First-principles data

* a-SiBCN containing 8 at.% H (Si28B24N54C8H10 cell), reaction B-C + H2O → B-OH + H-C of one molecule with one B-C bond, single typical site: bond length 1.55 Å, B under attack with 2 N and 1 C neighbors, departing C with 2 B and 2 Si neighbors at 99°, 111° and 118° to the bond: transition-state theory on r²SCAN+rVV10 (remark: not checked against measurements; the glass is a bond-switching model; this glass's gap and easiest reactions may be those of defects; no tunnelling or back reaction) log10 of the rate constant in s⁻¹ (once the molecule is beside the bond, 400 °C) -2.7, log10 of the rate per bond in s⁻¹ (in equilibrium with the gas at 1 bar, 400 °C) -5.5, log10 of the rate constant in s⁻¹ (once the molecule is beside the bond, 900 °C) 3.5, log10 of the rate per bond in s⁻¹ (in equilibrium with the gas at 1 bar, 900 °C) -1.0
* tetragonal lead titanate, copper interstitial: HSE06 distance from the Cu atom to its nearest neighbour, O (charge +3) 1.81 Å, distance from the Cu atom to its nearest neighbour, O (charge +2) 1.91 Å, distance from the Cu atom to its nearest neighbour, O (charge +1) 2.06 Å
* bare Si(001)-(2×1) surface, biaxial strain −3.0%, reaction S (adatom) + Si (top layer) → S (top layer) + Si (adatom) (an adatom's exchange into the top layer), 2.22 nm² surface cell: transition-state theory on HSE06-D3(BJ)//r²SCAN+rVV10 (remark: not checked against measurements) log10 of the rate constant of crossing the barrier in s⁻¹ (400 °C) 1.6, log10 of the rate constant of crossing the barrier in s⁻¹ (600 °C) 4.2, log10 of the rate constant of crossing the barrier in s⁻¹ (800 °C) 5.9, log10 of the rate constant of crossing the barrier in s⁻¹ (1000 °C) 7.0
* diamond cubic silicon (space group Fd-3m, #227), complex of a substitutional boron dopant and a carbon interstitial, charge -1, atom: Si with 1 B at 2.03 Å and 3 Si at 2.34 to 2.39 Å, 2.0 Å from the defect: HSE06 ΔSCF on r²SCAN geometries (remark: such values missed their lab check; one k-point can split like atoms by about 0.3 eV; the frozen core may make Si's shifts 10 to 20% too large) core-level Si 2p binding-energy shift (relative to the perfect crystal) -0.59 eV
* bare W(110), (cyclopentadienyl)tris(dimethylamido)hafnium adsorbed on a full inhibitor layer of 2,2,6,6-tetramethyl-3,5-heptanedione (enol) (bound by Hthd → C11H19O2* + ½ H2; 1.3 per nm²), 1.48 nm² cell: r²SCAN+rVV10 (remark: not checked against measurements) molecular adsorption energy (negative if bound) -0.78 eV
* isolated system of one neutral xenon atom and one neutral platinum atom, lowest-energy electronic solution found, vs. two non-interacting atoms: scalar-relativistic LDA (remark: not checked against measurements) interaction energy (0.4 Å apart) 8883.1 eV, interaction energy (0.45 Å apart) 6196.4 eV, interaction energy (0.5 Å apart) 4478.6 eV, interaction energy (0.6 Å apart) 2499.7 eV, interaction energy (0.7 Å apart) 1443.6 eV, interaction energy (0.8 Å apart) 864.2 eV
* a-InZnO (In:Zn = 1:1), In atom (bonded to 5 O; to 6 O without the defect; 2.38 Å from the defect) at an O vacancy (charge +2; the missing O was bonded to 3 In and 1 Zn; nearest metals Zn at 2.1 Å, In at 2.4 Å, In at 2.6 Å, In at 2.7 Å and Zn at 2.8 Å): r2SCAN (remark: not checked against measurements; a learned potential made the glass; without the cell's charged background, about 0.2 eV higher per unit of positive charge; with the core hole its sign may differ) initial-state In 1s binding-energy shift (relative to its element's mean in the defect-free film) 0.16 eV, initial-state In 1s binding-energy shift (relative to the same atom without the defect) 0.05 eV
* the first transition state in the aqueous cleavage of the Si-N bond of Si(NH2)3-NHSi(OH)3 (a cluster model of silicon nitride) by OH⁻, 3 further explicit waters, etchant at 1 mol/L, associative path; at this point: Si-O forms and H transfer: ωB97M-V/SMD//B3LYP-D4 Si-N Wiberg bond order (bond to the leaving group) 0.75, intrinsic atomic orbital charge on the central Si 1.70 e, intrinsic atomic orbital charge on the leaving N -1.21 e, Si-O Wiberg bond order (forming bond) 0.31
* a-InGaO (In:Ga = 1:1), O atom (bonded to 3 In; to 4 In without the defect; 2.58 Å from the defect) at an O vacancy holding one H (charge +1; as H on metal; the missing O was bonded to 4 In; nearest metals In at 2.2 Å, In at 2.3 Å, In at 2.4 Å, In at 2.5 Å and In at 3.7 Å): r2SCAN (remark: such values missed their lab check; a learned potential made the glass) quadrupole coupling C_Q of ¹⁷O 3.63 MHz, field-gradient asymmetry η 0.81
* gas-phase dissociation AlMe(NH2)⁻ → Al(NH2) + CH3⁻: ωB97M-V//ωB97X-D3(BJ) (remark: not checked against measurements) dissociation energy at 0 K 2.46 eV
* HfO2:Te (Pca2₁, Te on 3.12% of cation sites), no applied stress, one SQS realization with cell contents Hf31TeO64: r²SCAN+rVV10 (remark: not checked against measurements) lattice constant a 5.243 Å, lattice constant b 5.026 Å, lattice constant c 5.049 Å
* reduced-density amorphous InGaZnO4 (ρ = 4.75 g cm⁻³), Zn atom (bonded to 4 O; 2.66 Å from the defect) at interstitial H (charge -1; as H on metal; nearest metals Zn at 1.6 Å, In at 2.5 Å, Zn at 2.7 Å, Zn at 3.0 Å and In at 3.1 Å): r2SCAN (remark: not checked against measurements; a learned potential made the glass; usually not the lowest form at this charge; includes a lasting rearrangement of the glass; without the cell's charged background, about 0.2 eV higher per unit of positive charge; with the core hole its sign may differ) initial-state Zn 1s binding-energy shift (relative to its element's mean in the defect-free film) -0.15 eV, initial-state Zn 1s binding-energy shift (relative to the same atom without the defect) 0.03 eV
* isolated system of one neutral antimony atom and one neutral osmium atom, lowest-energy state found, separate α and β spatial orbitals: scalar-relativistic r²SCAN expectation value of S² (1.5 Å apart) 0.76, expectation value of S² (1.6 Å apart) 0.76, expectation value of S² (1.8 Å apart) 0.77, expectation value of S² (2 Å apart) 0.81, expectation value of S² (2.2 Å apart) 1.01
* w-aluminum nitride, complex of a germanium substitutional on aluminum and a silicon substitutional on aluminum, Cs-symmetric defect, net charge 0: RPBE at r²SCAN's lattice mean distance from Si to 2 N neighbours (for the defect's Si) 1.743 Å
* N on O's site in amorphous In-Ga-Zn oxide (In:Ga:Zn = 3:2:1), at an O site originally bonded to Ga at 1.88 Å, Ga at 1.89 Å, In at 2.25 Å, In at 2.29 Å, Fermi level at the conduction band minimum, against ½N2 and ½O2: HSE06 (remark: a learned potential made the glass; not checked against measurements, and a related check on crystals missed; one site in one model) formation energy (charge +1) 5.52 eV, formation energy (charge -1) 3.88 eV
* 5-layer stack of MoS2 in AbA BcB CbC BcB CbC stacking, stacking written from the bottom layer up, anion sites capitalized: LDA (remark: not checked against measurements; the LDA lacks long-range dispersion) interlayer binding energy (per interface) 12.80 meV/Å²
* conversion of surface-bound H2 to 2 H adatoms on the Ir(111) facet with an EtCp surface density of 2.5 per nm², surface cell area 1.61 nm²: optB88-vdW//rev-vdW-DF2 (remark: the same calculation in rev-vdW-DF2 missed its lab check on clean surfaces' barriers; the saddle is mainly another motion than the bond's breaking) reverse activation barrier from the separately adsorbed products 1.13 eV, energy of the transition state relative to the gas-phase reactant 0.36 eV
* slab model of the orthorhombic Pca21 Hf0.5Zr0.5O2 (110) surface (free-standing, 8 cation layers), polar c axis, alternating Hf and Zr planes, under -1.5% biaxial strain, clean surfaces: LDA on r²SCAN+rVV10 geometries (remark: not checked against measurements) surface energy (mean of both faces, relative to the equally strained crystal) 1.9 J/m2, energy relative to the bulk monoclinic (P21/c) phase without strain 561.1 meV per cation, energy of the equally strained crystal that it was cut from relative to the bulk monoclinic (P21/c) phase without strain 41.0 meV per cation, magnitude of the difference between its faces' vacuum levels 0.01 eV
* gaseous Mg(OtBu), name: (tert-butoxo)magnesium: ωB97M-V//ωB97X-D3(BJ) (remark: not checked against measurements) adiabatic ionization energy (the cation is rearranged) 6.98 eV
* amorphous In-Zn oxide (In:Zn = 2:1), In atom (bonded to 6 O at 2.05 to 2.42 Å), defect-free, quenched sample 1: r²SCAN with semicore states (remark: such values missed their lab check, which had only other elements; a learned potential made the glass) quadrupole coupling C_Q of ¹¹⁵In -344 MHz
* single-layer MoS2 with an amorphous HfO2 overlayer, O atom (bonded to 1 H at 0.98 Å and 2 Hf at 2.11 to 2.12 Å; bonded to the added H; 6.4 Å into the amorphous HfO2 from the interface) at interstitial H (charge +1; 5.9 Å into the amorphous HfO2 from the interface) in a stack: r²SCAN ΔSCF on HSE06+D3(BJ) geometries (remark: atoms' shifts narrowly missed their lab check; one small model of the interface) core-level O 1s binding-energy shift (relative to the mean line inside the amorphous HfO2 without the defect) 1.67 eV
* reaction Ti(HN(CH3)2)(N(CH3)2)(NH2)* → Ti(N(CH3)2)(NH2)* + HN(CH3)2* on N/Ti-terminated TiN(100): optB88-vdW//rev-vdW-DF2 (remark: the same calculation in rev-vdW-DF2 missed its lab check) activation barrier from the adsorbed reactant 0.60 eV
* clean Si-Co-Si trilayer-terminated CoSi2(111), Cl atom (in BCl2; bonded to B, and to Si of the surface) of reacted BCl3 (split into BCl2 (on Co and Si) and Cl (on Co and Si)), adsorbate coverage of 0.91 per nm²: RPBE ΔSCF on r²SCAN+rVV10 geometries (remark: its lab check passed, but had no case like this; other products may be lower) core-level Cl 2p3/2 binding energy (from the Fermi level, calibrated to one measured line) 199.24 eV
* α-cristobalite SiO2(101) with 4.9 single Si-OH groups per nm², reaction Zr-O-H* + HfCl4 → Zr-O-HfCl3* + HCl (next cycle's ligand exchange; following O-H* + ZrCl4 → O-ZrCl3* + HCl and then O-ZrCl3* + H2O → O-ZrCl2(OH)* + HCl and then O-ZrCl2(OH)* + H2O → O-ZrCl(OH)2* + HCl and then O-ZrCl(OH)2* + H2O → O-Zr(OH)3* + HCl; the grafted Zr is bonded to one O and one OH of the surface), 1.63 nm² surface cell: r²SCAN+rVV10 (remark: this method missed its lab check on barriers; a lower path may exist) activation barrier (from the adsorbed state) 1.25 eV, transition-state energy (relative to the separated reactants) -0.86 eV, reverse barrier (from the adsorbed products) 0.02 eV, overall barrier (largest rise from any state to a later one, desorption included) 1.45 eV
* NiAs-type CuSn: r²SCAN + Boltzmann transport (remark: this method missed its lab check) phonon-limited resistivity at 373 K (along a) 6.84 μΩ cm, phonon-limited resistivity at 373 K (along c) 9.10 μΩ cm, phonon-limited resistivity at 373 K (averaged over directions) 7.46 μΩ cm
* bare NiSi(010), in the setting Pnma, whose b is the shortest axis, Si atom (in Cl4Si2; bonded to 2 Cl and Si, and to Si of the surface) of reacted Si2Cl6 (split into Cl4Si2 (on Ni and Si) and 2 × Cl (on Si)), coverage 0.89 per nm²: PBEsol ΔSCF on r²SCAN+rVV10 geometries (remark: its lab check passed, but had no case like this; the thin slab distorts; the surface is metastable, as it has a lower form; other products may be lower) core-level Si 2p3/2 binding energy (from the Fermi level, calibrated to one measured line) 100.94 eV, core-level Si 2p3/2 binding-energy shift (relative to the substrate's own line) 1.17 eV
* thermal ALD of CuAl2 on Al-terminated θ-CuAl2(001) from Cu(P(CH3)3)Cp, then Al(CH3)3, then H2, doses: 10 Pa for 2 s then 100 Pa for 10 s then 100 Pa for 10 s, with 5 s purges: a mean-field microkinetic model on r²SCAN+rVV10//rev-vdW-DF2 (worse than guessing on published processes) (remark: this model missed its lab check; the precursor already loosens a ligand as it lands; the model has no sink for the precursor's carbon, so any that stays limits growth; saturation is unsure, as dense layers rebuild the surface; no growth of CuAl2, with solid C favoured; that may be false, as this functional puts deposition too far uphill; not yet steady) net Al growth per cycle (100 °C) 0.00 atoms/nm², net Cu growth per cycle (100 °C) 0.023 atoms/nm², net Al growth per cycle (200 °C) 0.0099 atoms/nm², net Cu growth per cycle (200 °C) 0.022 atoms/nm²
* chlorination of Al(CH3)2Cl* to Al(CH3)2Cl2* by adsorbed scandocene chloride leaving Cp2Sc* on the Al/Sc-terminated (111) face of Al3Sc: optB88-vdW//rev-vdW-DF2 (remark: this method puts whole depositions too far uphill) reaction energy (each species adsorbed separately) 0.42 eV
* gaseous TaCl4(OSiMe3), name: tetrachloro(trimethylsiloxo)tantalum: binary-encounter-Bethe (BEB) theory on Hartree-Fock orbitals with an ωB97M-V threshold (remark: not checked against measurements; Hartree-Fock's electronic state may differ from DFT's) total electron-impact ionization cross section at 12 eV 0.169 Å², total electron-impact ionization cross section at 15 eV 2.23 Å², total electron-impact ionization cross section at 20 eV 8.78 Å², total electron-impact ionization cross section at 30 eV 18.1 Å², total electron-impact ionization cross section at 50 eV 25.8 Å², total electron-impact ionization cross section at 70 eV 27.5 Å²
* amorphous Ta2O5 with 4.7 OH per nm², reaction O-H* + MoOF4 → O-MoF4(OH)*, 1.27 nm² cell: r²SCAN+rVV10 (remark: not checked against measurements; one patch of a glass that a learned potential made; other bonds change too; the slab has a lower form) reaction energy (from the separated reactants to the adsorbed products, with the surface annealed) -1.54 eV
* F⁻-promoted aqueous Si-Si hydrolysis in Si(SiH3)(OH)2-SiH3 (Si cluster model), 3 additional explicit water molecules, 1 M etchant, associative mechanism: LC-ωPBE-D3(BJ)/SMD//B3LYP-D4 (remark: this method missed its lab check) Gibbs energy of the reactant complex relative to the separated reactants (25 °C) 13.7 kJ/mol, Gibbs energy of the first transition state relative to the separated reactants (Si-O forms and H transfer, 25 °C) 74.1 kJ/mol, Gibbs energy of the first intermediate relative to the separated reactants (adduct, 25 °C) 71.8 kJ/mol, Gibbs energy of the second transition state relative to the separated reactants (Si-Si breaks, 25 °C) 82.7 kJ/mol, Gibbs energy of the second intermediate relative to the separated reactants (with the bond broken and a new group on the center, 25 °C) 60.9 kJ/mol, Gibbs energy of the third transition state relative to the separated reactants (2 H transfers, 25 °C) 58.5 kJ/mol
* amorphous indium gallium zinc oxide with an atomic ratio of In:Ga:Zn = 1:1:2, O atom (bonded to 1 In, 1 Ga and 2 Zn; to 1 In, 1 Ga and 1 Zn without the defect; 3.55 Å from the defect) at interstitial H (charge -1; as H on metal; nearest metals Zn at 1.7 Å, Ga at 1.7 Å, Zn at 2.9 Å, Zn at 3.0 Å and In at 3.3 Å): r2SCAN (remark: such values missed their lab check; a learned potential made the glass; usually not the lowest form at this charge; includes a lasting rearrangement of the glass) quadrupole coupling C_Q of ¹⁷O 2.56 MHz, field-gradient asymmetry η 0.86